Calculated properties

## SrAl2SnS6 (space group C2/c)
r²SCAN+rVV10 results
formation energy: -1.29 eV/atom

## AgBi (space group P21/m, No. 11)
r²SCAN+rVV10 results
mean Bader basin volume (Ag): 20.0 Å³
mean Bader basin volume (Bi): 28.0 Å³